First-principles data

With r2SCAN, we obtain for Al on Ga's site next to Si on Ga's site in wurtzite GaN (P63mc) (charge +1, Cs symmetry, local vibrational mode: the 8th highest of 9 found about its light atoms, in a phonon gap) (remark: its lab check passed, but had no case like this; further local modes may be missing) an isotope shift of the harmonic wavenumber (³⁰Si in place of ²⁸Si at the defect's Si) of -2.1 cm-1.
Calculations on a defect pair of a B substitutional on Si and a B substitutional on C (B(Si)–B(C)) in 4H-silicon carbide (4H polytype, charge 0, Cs symmetry, local vibrational mode: the highest of 2, mostly of atoms other than the defect's B and B, in a phonon gap) with r2SCAN (remark: its lab check passed, but had no case like this) yield an isotope shift of the harmonic wavenumber (¹⁰B in place of ¹¹B at both of the defect's B) of 1.3 cm-1.